Computed values

Compound; Case; Functional; d_TS(Ni-N), breaking bond [angstrom]; Modulus of the imaginary harmonic frequency of the transition structure on a rigid slab [cm^-1]; net adsorbate charge at the transition state from Bader analysis [e]; E_ZPE(TS) − E_ZPE(IS) [eV]
reaction Ni(iPr-amd)* → Ni* + iPr-amd* on Ni-terminated δ-Ni2Si(100) (axes b < a < c); iPr-amd: N,N'-diisopropylacetamidinate; rev-vdW-DF2; 2.84; 58; -0.46; -0.01